DFT results

| formula | symmetry | method | remark | optical reflectance for 589 nm light [%] | refractive index at a wavelength of 589 nm | k (589 nm) |
|---|---|---|---|---|---|---|
| Al₂GaN₂As | I4mm | r²SCAN | doubtful: the result may have an error that comes from the set-up or the analysis | 14.24 | 1.716 | 0.792 |